DFT results

Ti4Pt3 (space group R-3); WC; mean density of states in a window of roughly ±0.4 eV centred on EF 1.048 states/eV per atom
FeCo₇Pt₈ (space group C2/m, No. 12), point defect Pd(Pt) (site 4 of 4), 1 in 24; DFT (PBEsol); mean density of states in a window of roughly ±0.4 eV centred on EF 1.125 states/eV per atom; spin polarisation of the electronic states near the Fermi level -53.50 %; net spin magnetization integrated over the cell 56.26 μ_B; maximum local spin moment 2.970 μ_B
Pt₅Au (space group P4/mmm, No. 123); DFT (PBEsol); mean density of states in a window of roughly ±0.4 eV centred on EF 1.333 states/eV per atom
Hf₈Zn₁₁GaAl₁₂ (space group Fmmm, No. 69); DFT (PBEsol) (remark: doubtful: the average over energy may be far from the value at the Fermi level itself, and can even change the other way); mean density of states in a window of roughly ±0.4 eV centred on EF 0.278 states/eV per atom
SnSi5 (space group Cmc21), neutral Sn interstitial, 36-atom cell; r2SCAN+SOC; mean density of states in a window of roughly ±0.4 eV centred on EF 0.169 states/eV per atom
ZrCoSi₃ (space group Cmmm, No. 65); DFT (PBEsol); mean density of states in a window of roughly ±0.4 eV centred on EF 0.324 states/eV per atom
Ca₃Ag₂Zn₇ (space group C2/m, No. 12), point defect Ca(Ag) (q = 0), 36-atom cell; r2SCAN+D4; mean density of states in a window of roughly ±0.4 eV centred on EF 0.424 states/eV per atom
Ti₃WSi₈ (space group C222, No. 21); HSE06 hybrid DFT; mean density of states in a window of roughly ±0.4 eV centred on EF 0.265 states/eV per atom